C on O's site next to S on O's site in α-quartz SiO2 (P3221) (charge +1, spin 1/2, about C1 symmetry, nucleus: O with 2 Si at 1.58 to 1.63 Å, 3.98 Å from the atom with the most spin) was studied in r2SCAN on HSE06 geometries (remark: in a test radical the isotropic part was over 25% off the all-electron value), where its ¹⁷O A_iso equals -6.08 MHz and its ¹⁷O anisotropic hfi parameter (A∥ − a)/2 equals -2.33 MHz.